Within ωB97M-V/SMD//B3LYP-D4, Si-C bond cleavage of the SiF$_3$-C$_6$H$_5$ cluster by F⁻ in aqueous solution (pristine or plasma-exposed low-k film model) (3 additional explicit H₂O, etchant at 1 mol L⁻¹, alternative pathway (associative) rather than the lowest found) (remark: this method missed its lab check; rough, as a constrained structure stands in for a saddle) is found to have an effective activation Gibbs energy at 25 °C (maximum rise above the lowest preceding minimum, reactants included) of 121.8 kJ/mol. Within PBE0-D3(BJ)/SMD//B3LYP-D4, Ge–O bond cleavage in Ge(OH)F$_2$-OSiH$_3$ (a cluster model of SiGe oxide) by HF in aqueous solution (3 additional explicit H₂O, etchant at 1 mol L⁻¹, alternative pathway (associative) rather than the lowest found) (remark: this method missed its lab check) is found to have an effective activation Gibbs energy at 25 °C (maximum rise above the lowest preceding minimum, reactants included) of 43.7 kJ/mol. Within ωB97M-V/C-PCM//B3LYP-D4, the aqueous reaction of water with the Al2O3 model cluster AlCl2(H2O)-OAl(OH)2(H2O) that breaks the Al–O bond (hydrolytic cleavage in neat water with 3 additional explicit waters) (remark: this method missed its lab check; the metal has fewer neighbors than in many solids, so may react far more easily than its film; the metal may hold too few waters; ωB97M-V's barriers on metals are below measured ones; forms with a further bridge, which can be much lower, were left out) is found to have an effective activation Gibbs energy at 25 °C (maximum rise above the lowest preceding minimum, reactants included) of 55.5 kJ/mol and a common logarithm of the transition-state theory (TST) rate per bond per second in pure water at 25 °C of 3.1. Within LC-ωPBE-D3(BJ)/SMD//B3LYP-D4, the wet-etch step in which aqueous H$_3$PO$_4$ breaks the Sn-O bond of Sn(OH)$_3$-OZn(OH)(H$_2$O)$_2$ (cluster model of an IGZO- or ITO-type oxide of In, Ga, Zn or Sn) (3 additional explicit water molecules, 1 M etchant, pathway in which the metal first binds the incoming group) (remark: this method missed its lab check; the metal has fewer neighbors than in many solids, so may react far more easily than its film; the metal may hold too few waters; ωB97M-V's barriers on metals are below measured ones; forms with a further bridge, which can be much lower, were left out) is found to have an effective activation Gibbs energy at 25 °C (maximum rise above the lowest preceding minimum, reactants included) of 47.1 kJ/mol and a log10 of the Eyring rate constant per bond (s⁻¹) at 25 °C and 1 M etchant of 4.5. Within ωB97M-V/SMD//B3LYP-D4, F⁻-induced Si–O bond scission in the SiO$_2$ model cluster SiF$_3$-OSiH$_3$ in water (1 further explicit water, etchant at 1 mol/L, associative path) (remark: this method missed its lab check; with so few waters the barrier may be far off) is found to have a Gibbs free energy of activation ΔG‡ at 25 °C for the greatest climb from the reactants or any previously reached minimum (whether or not on the path) of 74.7 kJ/mol and a log10 of the Eyring rate constant per bond (s⁻¹) at 25 °C and 1 M etchant of -0.3. Within ωB97M-V/SMD//B3LYP-D4, the reaction in which aqueous H$_2$O$_2$ oxidizes the silicon–silicon bond of the SiF$_3$-Si(SiH$_3$)(GeH$_3$)$_2$ cluster model for SiGe (stepwise oxidative pathway, 1 M etchant, 3 added explicit waters) (remark: this method missed its lab check) is found to have an effective activation Gibbs energy at 25 °C (maximum rise above the lowest preceding minimum, reactants included) of 65.1 kJ/mol, a log10 of the Eyring rate constant per bond (s⁻¹) at 25 °C and 1 M etchant of 1.4 and a common logarithm of the per-bond second-order rate constant k$_2$ in L mol⁻¹ s⁻¹ (Eyring theory, 25 °C, infinite dilution) of 1.4. Within PBE0-D3(BJ)/SMD//B3LYP-D4, the aqueous-phase reaction Zr(OH)$_3$-OZr(OH)$_3$ + H2C2O4 breaking the Zr-O bond (cluster model of ZrO$_2$) (3 further explicit waters, etchant at 1 mol/L, a second alternative to the lowest path found, a path on which the metal first binds the new group) (remark: this method missed its lab check; the vibrations don't confirm a saddle; the metal has fewer neighbors than in many solids, so may react far more easily than its film; the metal may hold too few waters; ωB97M-V's barriers on metals are below measured ones; forms with a further bridge, which can be much lower, were left out) is found to have an effective activation Gibbs energy at 25 °C (maximum rise above the lowest preceding minimum, reactants included) of 45.4 kJ/mol. the HF-assisted oxidation by H$_2$O$_2$ in water of the Si-Ge bond in a Si(GeH$_3$)$_2$(OH)-GeH$_3$ cluster representing SiGe (microsolvated by 3 additional waters, 1 M etchant with its components preassociated, oxidation via a stepwise route) was studied in ωB97M-V/SMD//B3LYP-D4 (remark: this method missed its lab check; a structure keeps a stray imaginary mode; ωB97M-V's barriers for Ge and SiGe are far above those from measured etch rates), where its effective activation Gibbs energy at 25 °C (maximum rise above the lowest preceding minimum, reactants included) equals 93.1 kJ/mol and its log₁₀(k$_{TST}$/s⁻¹) per bond (25 °C, [preassociated etchant] = 1 M) equals -3.5.